First-principles data

compound & case & method & remark & apparent activation energy relative to the separated reactants [eV] & activation energy Ea referenced to the adsorbed state [eV] & reaction energy from the separated reactants to the adsorbed products [eV] & ΔE_rxn (separated reactants → separated products) [eV] \\
\hline
a-SiO2 slab with 4.1 surface OH per nm² & reaction O-[C3H9Si]* + Hf(NO3)4 → O-Hf(NO3)3* + [C3H9Si]NO3 at a full inhibitor layer of (dimethylamino)trimethylsilane (bound by SiMe3(NMe2) + H* → SiC3H9* + C2H7N; 2.8 per nm²), less one molecule per cell,, 1.45 nm² supercell & optB88-vdW//r²SCAN+rVV10 & not checked against measurements; one patch of a glass that a learned potential made; the slab has a lower form & 0.80 & 1.95 & -0.60 & -0.09 \\